Calculated properties

PBEsol predicts that an atomically thin sheet of MoS2 (-0.8% uniaxial strain in its plane, at right angles to a shortest lattice vector) has an E_strain of 0.817 meV per atom and an in-plane uniaxial stress (+ tensile, − compressive) of -1.101 N/m.
PET-MAD-S 1.6 (machine-learned potential) gives an atomically thin sheet of BN (+2.4% uniaxial strain along a shortest lattice vector) an E_strain of 11.67 meV per atom and an in-plane uniaxial stress (+ tensile, − compressive) of 5.611 N/m.
PET-OMat-S (machine-learned potential) predicts that GeScSbSe4 (No. 119) (+1.2% uniaxial strain along [001]) has an E_strain of 1.221 meV per atom and a uniaxial stress σ (positive in tension) of 1.274 GPa.
CHGNet 0.3.0 (machine-learned potential) gives NbTi3O8 (C222) (+4.5% shear strain between [100] and [010]) an E_strain of 1.183 meV per atom and a shear stress τ of 0.704 GPa.
PBE gives ordered Hf0.5Zr0.25Ti0.25O2 (No. 121) (+3% biaxial strain in the (001) plane, other dimensions held) an E_strain of 31.66 meV per atom and a mean biaxial stress (tension positive) of 14.67 GPa.
PET-OMat-S (machine-learned potential) gives NiCoB (No. 46) (-0.8% biaxial strain in the (001) plane) an E_strain of 1.335 meV per atom and a mean biaxial stress (tension positive) of -3.103 GPa.
GFN1-xTB (tight binding) predicts that ordered Hf0.25Zr0.25Ti0.5Se2 (No. 21) (-2.25% biaxial strain in the (010) plane) has an E_strain of 11.72 meV per atom and a mean biaxial stress (tension positive) of -3.159 GPa.
PBE predicts that FeGa3 (P42/mnm) (-1.5% biaxial strain in the (001) plane) has an E_strain of 4.650 meV per atom and a mean biaxial stress (tension positive) of -2.970 GPa.
PBEsol gives Ge3Si3N8 (R3) (+4.5% shear strain between [0001] and [11-20]) an E_strain of 6.943 meV per atom and a shear stress τ of 4.723 GPa.
MACE-MPA-0 (machine-learned potential) predicts that ZnCoO3 (No. 148) (+0.5% uniaxial strain along [0001]) has an E_strain of 0.130 meV per atom and a uniaxial stress σ (positive in tension) of 0.854 GPa.
PET-OMat-S+D3(BJ) (machine-learned potential) predicts that NbAs (No. 109) (+1.5% uniaxial strain along [100]) has an E_strain of 2.107 meV per atom and a uniaxial stress σ (positive in tension) of 2.561 GPa.
PET-OMat-S (machine-learned potential) gives TaTi3Si4 (Pmmm) (-3% uniaxial strain along [100]) an E_strain of 6.423 meV per atom and a uniaxial stress σ (positive in tension) of -4.573 GPa.